1. H-passivated Si(111) (one H per top Si atom) in which 0.9 H/nm² have been swapped for F, reaction H(surface) + 1/2 F2(g) → F(surface) + 1/2 H2(g), 1.15 nm² cell: r²SCAN+rVV10 (remark: this method missed its lab check on metals) mean energy change of the reaction on going from zero to this coverage -3.84 eV
2. bare m-HfO$_2$(001) surface, Cl atom (bonded to 2 Hf of the surface) of reacted TiCl4 (split into Cl3Ti (on Hf and O) and Cl (on Hf)), coverage 0.95 per nm²: r²SCAN+rVV10 (remark: the surface is metastable, as it has a lower form; other products may be lower) min. Cl-Hf bond length (to surface) 2.53 Å, maximum Cl–Hf bond distance to the substrate 2.66 Å, z − z(top heavy atom of the adsorbate-free surface) 1.0 Å